Formula & Method & Remark & Result \\
\hline
Br in place of one Mo atom 4.1 Å below the Si-terminated Mo3Si(110) surface & RPBE on rescaled rev-vdW-DF2 geometries & the same calculation in rev-vdW-DF2 missed its lab check on pure metals & substitution energy (Br taken from gaseous HBr minus ½ H2, Mo returned to solid Mo) 5.21 eV \\
gas-phase dissociation BEt2Cl⁻ → BEt2⁻ + Cl & ωB97M-V//ωB97X-D3(BJ) & not checked against measurements; the ion is at best metastable & dissociation energy at 0 K 4.74 eV \\